Calculations on Zn₃HgW₂O₈ in P1 (-1.2% uniaxial strain along [001]) with r²SCAN yield a longest distance from Hg to its first shell of neighbours of 2.432 Å and a mean transverse strain of 0.297 %.